Computed values

formula; symmetry; case; theory; remark; result
Fm-3m Pt(100) on Pm-3m UO3(100); -; -; r2SCAN+rVV10 with HSE06 band edges; this method failed a lab check: a barrier's change between two metals on one substrate; "electron barrier 0.347 eV; hole barrier 1.99 eV"
WTiC2; P4/mmm, No. 123; -; GGA-PBEsol; -; net magnetic moment 0.00 μB per atom
rhombohedral Ga2O3(0001)/SiO2(101) [P4_12_12] stack; -; -; r2SCAN+rVV10; -; shortest distance across 1.60 Å
cubic Nb3Sn(111)/t-ZrO2(101) stack; -; -; r2SCAN+rVV10; -; "shortest distance across 2.00 Å; interface dipole -0.420 eV"
SiH/ZrSSe bilayer; -; -; r2SCAN+rVV10 with HSE06 band edges; "unreliable, as it has next to no gap; this method failed a lab check: barrier for holes"; hole barrier from the lower sheet into the upper -0.767 eV
hexagonal Sr(10-11)/cubic NaCl(100) stack; -; -; r2SCAN+rVV10; this method failed a lab check: work of separation; work of separation 0.255 J/m²
P21 HfZrO4(001) [ferroelectric hafnia (100)] on P-31m SrSb2O6(10-12); -; -; r2SCAN+rVV10; -; "work of separation 1.61 J/m²; shortest distance across 1.91 Å; interface dipole 0.370 eV"
ZrTi2W2AlC4; P63/mmc; (0001) surface; r²SCAN; -; surface energy 2.50 J/m²
hexagonal MoC(10-10)/trirutile ZnSb2O6(100) stack; -; -; r2SCAN+rVV10; this method failed a lab check: work of separation; work of separation 2.14 J/m²
Fm-3m Rh(110) on Fm-3m MgO(100), fit 2; -; -; r2SCAN+rVV10 with HSE06 band edges; this method failed a lab check: a barrier's change between two metals on one substrate; "electron barrier 3.43 eV; hole barrier 3.27 eV"
Nb9AuIn; I4mm; -; r²SCAN; -; volume 18.3 Å³ per atom
hexagonal BN(0001) covered by tetragonal Mo2N(001); -; -; r2SCAN+rVV10 with HSE06 band edges; this method failed a lab check: a barrier's change between two metals on one substrate; "electron barrier 1.63 eV; hole barrier 3.89 eV"